PBE predicts that Laves phase CsBi₂ (space group Fd3̄m) (remark: doubtful) has a near-Fermi-level density of states (DOS, window half-width ≈ 0.4 eV) of 0.362 states/eV per atom. PBE predicts that a substitutional Au impurity at the Cu site (site 4 of 4) in Pt₂NiCu₉ (space group P4/mmm) (11.1% Au) (remark: doubtful) has a near-Fermi-level density of states (DOS, window half-width ≈ 0.4 eV) of 0.475 states/eV per atom.